## NbPdV in P-1
r²SCAN results
mean Bader basin volume (Nb): 15.8 Å³
mean Bader basin volume (V): 12.6 Å³
mean Bader basin volume (Pd): 17.6 Å³